First-principles data

Calculations on the reaction 1/2 O2(g) → O(surface) on initially bare NiSi(010), in the setting Pnma, whose b is the shortest axis, after adsorbing 0.9 O per nm² (1.13 nm² cell) with r²SCAN+rVV10 (remark: not checked against measurements; a rebuilt layer, which a real surface needn't reach; the starting surface has a lower form) yield a mean reaction energy (from zero up to this coverage) of -3.77 eV.
Calculations on a complex of Si replacing In and Cd replacing In in indium phosphide (InP) (charge state 0) with DFT-r2SCAN (remark: such values missed their lab check, which had only other elements; one k-point can split like atoms by about 0.3 eV) yield an initial-state P 2p binding-energy shift from the perfect crystal (one atom 1.3 Å from the defect's centre) of 0.14 eV, an initial-state P 2p binding-energy shift from the perfect crystal (mean over 2 atoms 3.1 Å from the defect's centre) of 0.43 eV, an initial-state P 2p binding-energy shift from the perfect crystal (mean over 2 atoms 3.3 Å from the defect's centre) of -0.33 eV, an initial-state In 3d binding-energy shift from the perfect crystal (mean over 2 atoms 3.5 Å from the defect's centre) of 0.09 eV, an initial-state In 3d binding-energy shift from the perfect crystal (mean over 2 atoms 3.6 Å from the defect's centre) of 0.06 eV and an initial-state P 2p binding-energy shift from the perfect crystal (one atom 4.2 Å from the defect's centre) of 0.45 eV.
With PW6B95-D3(BJ)//ωB97X-D3(BJ), we obtain for the gas-phase reaction Ta(CH3O)2Cl3 + CH3OH → Ta(CH3O)3Cl2 + HCl (remark: the same calculation in ωB97M-V missed its lab check on activation energies) an activation enthalpy at 298 K (from separated reactants, singlet path) of -2.4 kJ/mol.
With r²SCAN on HSE06 geometries, we obtain for Al on Si's site next to Al on Si's site in 3C-SiC (F-43m) (3C polytype, charge -1, spin 1/2, about C2v symmetry, nucleus: Si with 4 C at 1.83 to 1.89 Å, 1.83 Å from the atom with the most spin, mean of 2 alike) (remark: the isotropic part lacks core polarization) an isotropic ²⁹Si hyperfine coupling a of 19.8 MHz and an axial ²⁹Si hyperfine coupling b (A∥ = a + 2b) of -0.19 MHz.
With harmonic transition-state theory on RPBE//rev-vdW-DF2, we obtain for the reaction Ru(EtCp)(dmpd)* → Ru(cyclo[C(CH2CH3)CCHCHCH])(dmpd)* + H* on Ru(10-15) precovered with 1.2 dmpd per nm² (1.69 nm² cell, dmpd: 2,4-dimethylpentadienyl) (remark: may be too fast, as any rise to the separated fragments isn't counted; the reactant is unbound in this method, so this means little) a log10 of the forward rate constant in s⁻¹ (200 °C) of 10.3, a log10 of the forward rate constant in s⁻¹ (300 °C) of 10.8 and a log10 of the forward rate constant in s⁻¹ (400 °C) of 11.1.
With RPBE//r²SCAN+rVV10, we obtain for the ligand transfer F* + AlCl(CH3)2 → CH3* + AlFCl(CH3), which hands CH3 to a top Zr atom (originally bonded to 6 F; already with 1 CH3 in place of as many F) on (100) face of β-ZrF4 (surface unit cell of 1.54 nm²) (remark: r2SCAN+rVV10 missed its lab check on barriers; a barrierless path may exist; a higher saddle may lie on the way; a lower path may exist; the barrier may be largely the molecule's release from another site) an activation barrier (from the adsorbed state) of 1.53 eV, a transition-state energy (relative to the separated reactants) of 1.31 eV and a reverse barrier (from the adsorbed products) of 0.29 eV.
Calculations on gaseous Sc(OH)(OiPr)2 (name: hydroxodiisopropoxoscandium) with ωB97M-V without VV10//ωB97X-D3(BJ) yield a dipole moment of 0.35 D.
With r²SCAN on r²SCAN+rVV10 geometries, we obtain for a C atom (in C2H5O; bonded to 3 H and C) of the adsorbed product of the step OH* + EtOH → OEt* + H2O on hydroxylated anatase TiO2(001) at a terminal OH coverage of 4.7 nm⁻² (coverage = 0.78/nm2) (remark: the real surface's full reconstruction is left out; the product may have lower forms) a Bader charge of C (ground state) of 0.06 e, a Bader charge of C (with the core hole, counting its charge) of -1.11 e and an adsorbate's gain of Bader electrons with the core hole (which overstates the charge transfer) of 0.15.
Calculations on Cr migration by the vacancy mechanism in Ag (Fm-3m) (path: the lowest for long-range travel, on Ag's site, paired with a vacancy of Ag) with RPBE (remark: a rival form or path lies close; the same calculation in PBEsol missed its lab check) yield a migration volume (positive if pressure raises the barrier) of 3.3 Å³, a slope of the migration barrier with tensile biaxial strain in the (111) plane (minimum over orientations) of -25 meV/%, a slope of the migration barrier with tensile biaxial strain in the (111) plane (maximum over orientations) of -11 meV/%, a slope of the migration barrier with tensile strain under uniaxial stress along [100] (minimum over orientations) of -45 meV/% and a slope of the migration barrier with tensile strain under uniaxial stress along [100] (maximum over orientations) of 19 meV/%.
With RPBE//rev-vdW-DF2, we obtain for SiF2CH3(ads) → SiFCH3(ads) + F(ads) on CoSi2(110) with mixed Co/Si termination an activation barrier from the adsorbed reactant of 0.48 eV.
With RPBE, we obtain for an isolated Co adatom on Mo(110) whose top layer contains Ru at a fraction of 1/4 (remark: the same calculation in r2SCAN+rVV10 missed its lab check on metal adatoms; functionals disagree on its spin; the added element's arrangement is assumed) an adsorption energy from the free atom (negative if bound) of -3.915 eV.
Calculations on the band of the bend of OH bonded to Ga (the lower in wavenumber of 2 such; one mode per cell) at the reacting site after the step O-ZrCl3* + H2O → O-ZrCl2(OH)* + HCl (earlier: ZrCl4 binds at O-H and loses Cl as HCl) on InGaZnO4 (amorphous, surface OH: 6.9 nm⁻²) (1.2 nm² supercell) with r²SCAN+rVV10 (remark: such values missed their lab check in r2SCAN+rVV10; one small patch, and a learned potential made the glass; other bonds also changed, which the equation doesn't show; the product may have lower forms) yield a harmonic wavenumber of 819 cm-1 and a harmonic wavenumber with D in place of H of 591 cm-1.
With LC-ωPBE-D3(BJ)/SMD//B3LYP-D4, we obtain for acidic Si–O hydrolysis (cluster: Si(OSiH3)(OH)2-OSiH3, model for: SiO2, etchant: aq. H3O⁺) (6 added explicit waters, c(etchant) = 1 mol/L, along the associative path) (remark: this method missed its lab check; probably too high, as the hydronium must stay beside the bond) a Gibbs energy barrier at 25 °C (largest rise from the reactants or any minimum reached first) of 79.7 kJ/mol and a log10 of the Eyring rate per bond in s⁻¹ (25 °C, 1 mol/L of etchant) of -1.2.
With rev-vdW-DF2, we obtain for the reaction SiH3N(C(CH3)(NCH(CH3)2))(CH(CH3)2)* → SiH2N(C(CH3)(NCH(CH3)2))(CH(CH3)2)* + H* on Ni-terminated δ-Ni2Si(100) (axes b < a < c) (remark: this method missed its lab check; a lower, chelated state may have been missed; it probably has a faster way to split; the top lies below the separated reactants or products) an activation barrier from the adsorbed reactant of -0.02 eV.
With DFT-r2SCAN, we obtain for fcc Cu Σ7 (321)[-111] symmetrical tilt boundary containing F (lowest-energy site, one solute atom per 0.96 nm²) a shortest F-Cu distance from the solute of 2.10 Å, a Bader charge of the F solute of -0.77 e and a Voronoi volume of the F solute of 11.5 Å³.
With ωB97X-D3(BJ), we obtain for the exit-channel complex of the gas-phase VCl4 + Al(C2H5)3 → V(C2H5)Cl3 + Al(C2H5)2Cl ligand exchange (S = 1/2) a Cl-Al Mayer bond order (additional bond between the two reactants) of 0.61, a total Hirshfeld charge on the first reactant's atoms of -0.16 e and a net spin population on the first reactant's atoms of 1.06.
With DFT-r2SCAN, we obtain for an O atom (bonded to 2 Ga and 1 Zn; 2.74 Å from the defect) at an O vacancy holding one H (charge +1; as H on metal; the missing O was bonded to 2 Ga and 1 Zn; nearest metals Ga at 1.7 Å, Zn at 2.2 Å, Ga at 2.2 Å, Zn at 2.8 Å and Ga at 3.2 Å) in amorphous In-Ga-Zn oxide (In:Ga:Zn = 2:3:1) (remark: not checked against measurements; a learned potential made the glass; includes a lasting rearrangement of the glass; without the cell's charged background, about 0.2 eV higher per unit of positive charge; with the core hole its sign may differ) an initial-state O 1s binding-energy shift (relative to its element's mean in the defect-free film) of 0.15 eV and an initial-state O 1s binding-energy shift (relative to the same atom without the defect) of 0.29 eV.
With transition-state theory on r²SCAN+rVV10, we obtain for the reaction SnH2* → SnH* + H* (decomposition of an adsorbed fragment; the group's H moves to a surface Si atom that is two bonds from its site) bridging the two atoms of one dimer (Si and Si) on otherwise clean Si0.5Ge0.5(001)(2×1) of an unrelaxed epilayer lattice-locked to silicon, −2.0% biaxial strain (surface cell area 2.36 nm²) (remark: this method missed its lab check on barriers; may be too high, as neighbouring dimers tilt alike at a saddle; may include a dimer's change of tilt; one random arrangement of the alloy) a log10 of the rate constant of crossing the barrier in s⁻¹ (400 °C) of 9.6, a log10 of the rate constant of crossing the barrier in s⁻¹ (600 °C) of 10.4, a log10 of the rate constant of crossing the barrier in s⁻¹ (800 °C) of 10.8 and a log10 of the rate constant of crossing the barrier in s⁻¹ (1000 °C) of 11.1.
Calculations on 1.3×10²¹ cm⁻³ Ti-doped SiC (polytype 4H, P63mc, Si-site dopant fraction 2.78%) (periodic array of neutral dopants, site beside 4 C (quasi-cubic), at the undoped r2SCAN lattice, a competing form, moved to the site beside 4 C (hexagonal), site symmetry 3m) with DFT-r2SCAN (remark: not checked against measurements) yield an energy relative to the preferred form with site symmetry 3m of 0.11 eV, a mean nearest-neighbor distance of Ti of 1.996 Å, a shortest nearest-neighbor distance of Ti of 1.995 Å, a longest nearest-neighbor distance of Ti of 1.997 Å and a displacement of Ti from the lattice site of 0.01 Å.
Calculations on an O atom (bonded to 3 Ga; to 1 In and 3 Ga without the defect; 3.64 Å from the defect) at an O vacancy (charge 0; the missing O was bonded to 1 In and 2 Ga; nearest metals In at 1.4 Å, Ga at 1.5 Å, Ga at 2.5 Å, In at 3.4 Å and Ga at 3.6 Å) in amorphous ternary oxide containing indium and gallium in a mole ratio of 1 to 5 with DFT-r2SCAN (remark: such values missed their lab check; a learned potential made the glass) yield a quadrupole coupling C_Q of ¹⁷O of 5.54 MHz and a field-gradient asymmetry η of 0.24.
With ωB97M-V/SMD//B3LYP-D4, we obtain for aqueous-phase HF2⁻ attack cleaving the Ge–N linkage of the GeF3-NHGe(OH)3 cluster representing an oxidized germanium nitride surface (3 added explicit waters, c(etchant) = 1 mol/L, along the associative path) (remark: this method missed its lab check) an electronic energy of the product complex relative to the separated reactants of -204.7 kJ/mol.
With r²SCAN+rVV10, we obtain for the band of the antisymmetric N-C stretch of CH3 bonded to N (2 modes per cell) at the reacting site after the step Al-O-H* + Hf(NMe2)4 → Al-O-Hf(NMe2)3* + HNMe2 (earlier: AlMe3 monomer binds at O-H and loses Me as CH4, then H2O replaces the grafted group's Me with OH, releasing CH4 (twice)) on hydroxylated (101) face of α-cristobalite SiO2 with 4.9 OH nm⁻² present as single silanols (1.6 nm² supercell) (remark: the product may have lower forms) a mean length of the stretching bonds of 1.450 Å and a Cartesian force constant between the bond's two atoms (along the bond) of 20.5 eV/Å².
Calculations on Al replacing Ge in alpha-quartz germanium dioxide (P3_121, no. 152) (charge +1, spin 1, about C2 symmetry, nucleus: Ge with 4 O at 1.73 to 1.76 Å, 4.02 Å from the atom with the most spin, mean of 2 alike) with DFT-HSE06 (remark: the isotropic part lacks core polarization) yield a principal ⁷³Ge hyperfine value (smallest in size) of 0.63 MHz, a principal ⁷³Ge hyperfine value (middle in size) of 0.73 MHz and a principal ⁷³Ge hyperfine value (largest in size) of 0.75 MHz.
Calculations on AbC BaC-stacked HfSSe on HfS2, with HfSSe ordered S-Hf-Se from the bottom (stacking sequence read from the bottom up, capital letters denote anions, lattice-matched by strain) with rev-vdW-DF2 (remark: not checked against measurements) yield an electrostatic potential step (vacuum above minus below) of -37.3 mV, an interlayer shear mode of rigid layers of 13.0 cm-1 and an interlayer breathing mode of rigid layers of 30.5 cm-1.